Calculated properties

Sn3InAg2 (Fmm2) by DFT (PBEsol) → formation energy -0.04 eV/atom
Ti3Te (Pm-3n) by HSEsol → theoretical band gap 0.00 eV
Re4S4TeSe3 (R3m) by MACE-MPA-0 (machine-learned potential) → bulk modulus 98 GPa
Nb2PbO6 (C2/m), +3% biaxial strain in the (001) plane by HSE06 hybrid DFT (remark: without LO-TO splitting) → highest zone-center phonon frequency 861 cm-1
GaCuNiLa (R3m), -3% uniaxial strain along [1-100] by HSE06 hybrid DFT → density of states within about 0.2 eV of the Fermi level 0.558 states/eV per atom, mean Fermi velocity 4.729 10⁵ m/s, energy relative to the unstrained cell 4.754 meV/atom, uniaxial stress, positive in tension -3.084 GPa
AuNiIr4 (P4/mmm) by DFT (PBEsol) → formation energy 0.16 eV/atom
Fr3TeS (P-6) by r2SCAN+rVV10 → hole mass (harmonic mean over directions) 1.204 m_e
BeHg3SeTe3 (Pmm2) by SOGGA → lowest optical phonon at the zone centre (negative if imaginary) 20.31 cm⁻¹
ordered AlP0.8As0.2 (R3m) by TASK → hole mass (harmonic mean over directions) 0.424 m_e
Co4TiSc (F-43m) by PET-OMat-S (machine-learned potential) (remark: without LO-TO splitting) → highest zone-center phonon frequency 339 cm-1
MnCo2AgN (P4/mmm) by r2SCAN+rVV10 → net magnetic moment 1.36 μB/atom
ordered NbW0.5Mo0.5 (P4mm) by TM → volume 16.6 Å³/atom